DFT results

According to DFT (LDA), the neutral V_Ta defect (next to 4 Mo and 4 W) in ordered TaW₀.₂₅Mo₀.₇₅ (Pmmm, No. 47) (supercell size: 32 atoms, reference: pure elements) (remark: doubtful: it includes the strain energy of another functional's geometry) has a formation energy of 5.57 eV.
At the MACE-MPA-0 (machine-learned potential) level, the neutral Zn_Al defect in ordered ZnIn₀.₅Al₁.₅O₄ (R-3m, No. 166) (supercell size: 28 atoms, reference: pure elements) shows a formation energy of 5.40 eV.
At the DFT (LDA) level, the neutral V_Al defect (14-fold site) in CoNi₂Cu₃Al₆ (Cmmm, No. 65) (supercell size: 24 atoms, reference: pure elements) (remark: doubtful: it includes the strain energy of another functional's geometry) shows a formation energy of 2.36 eV.
At the DFT-r2SCAN level, the neutral Ru_Mg defect in MgZrRuRh (P4mm, No. 99) (supercell size: 32 atoms, reference: pure elements) shows a formation energy of 1.69 eV.
According to DFT (LDA), a neutral O interstitial in Ru6IrAg (P4/mmm) (32-atom cell, from the pure elements) (remark: doubtful: it includes the strain energy of another functional's geometry) has a formation energy of -1.18 eV.
At the DFT-PBEsol level, the neutral Ge_Sn defect (site 2 of 5) in Sn₅Ge₂Si₅ (P1, No. 1) (supercell size: 24 atoms, reference: pure elements) shows a formation energy of -0.07 eV.
At the DFT-HSE06 level, the neutral V_As defect (site 3 of 8) in ordered In₀.₃₇₅Ga₀.₆₂₅As (R3m, No. 160) (supercell size: 48 atoms, reference: pure elements) (remark: doubtful: it includes the strain energy of another functional's geometry) shows a formation energy of 3.70 eV.
At the SOGGA level, a neutral O vacancy (site 2 of 4) in Mg2ZnO3 (Cmmm) (48-atom cell, from the pure elements) (remark: doubtful: it includes the strain energy of another functional's geometry) shows a formation energy of 5.51 eV.
At the DFT-PBEsol level, a neutral Si interstitial in SnSi13 (I-4m2) (28-atom cell, Sn-rich) shows a formation energy of 2.67 eV.
At the DFT-HSE06 level, the neutral V_Mg defect in MgIn₂HfO₆ (R3, No. 146) (supercell size: 40 atoms, reference: pure elements) (remark: doubtful: it includes the strain energy of another functional's geometry) shows a formation energy of 10.19 eV.
At the PET-OMat-S (machine-learned potential) level, a neutral In-on-Ru antisite (next to 6 In and 3 La) in LaRuIn (P31m) (27-atom cell, from the pure elements) shows a formation energy of -0.06 eV.
According to DFT (LDA), the neutral Bᵢ defect in YSc₂Zn (P4/mmm, No. 123) (supercell size: 32 atoms, reference: pure elements) (remark: doubtful: it includes the strain energy of another functional's geometry) has a formation energy of -0.19 eV.